Calculated properties

WSSe, two-dimensional (2D) nanosheet, isotropic in-plane strain of +3.2%
functional: DFT (PBEsol)
harmonic average of the effective mass of holes over crystal directions: 1.556 m_e
E_strain: 29.61 meV atom⁻¹
mean in-plane stress (σxx + σyy)/2 (negative in compression): 4.625 N/m

rhombohedral barium titanate, (0001) biaxial strain, ε = -2.4%
functional: vdW-DF-cx
harmonic average of the effective mass of holes over crystal directions: 1.144 m_e
E_strain: 17.11 meV atom⁻¹
average in-plane stress (tensile positive): -9.502 GPa

tetragonal Ruddlesden-Popper Sr3Hf2O7 in I4/mmm, at 6 GPa
functional: DFT (PBEsol)
harmonic average of the effective mass of holes over crystal directions: 1.325 m_e

Al2SeS in P-6m2
functional: PBE+D3
harmonic average of the effective mass of holes over crystal directions: 0.557 m_e
G_Hill: 19.08 GPa
Hill Young's modulus EH: 48.07 GPa
C11: 101.0 GPa
C12: 26.19 GPa

spinel CdCr2S4 in Fd-3m, +2.25% biaxial strain in the (001) plane
functional: DFT (r2SCAN)
remark: doubtful
harmonic average of the effective mass of holes over crystal directions: 2.508 m_e

cadmium metastannate in C2/m, -2.4% (100) biaxial strain, out-of-plane dimension fixed
functional: DFT (PBEsol)
remark: doubtful
harmonic average of the effective mass of holes over crystal directions: 1.114 m_e

Pb2ZrTiO6 in I4mm, -1.6% biaxial strain in the (001) plane
functional: DFT (PBEsol)
harmonic average of the effective mass of holes over crystal directions: 0.482 m_e
E_strain: 4.540 meV atom⁻¹
average in-plane stress (tensile positive): -3.167 GPa

MgCdTe2 in P3m1, [1-100], [0001] shear strain component = +3%
functional: DFT (PBE)
harmonic average of the effective mass of holes over crystal directions: 0.297 m_e
E_strain: 1.050 meV atom⁻¹
stress in shear: 0.316 GPa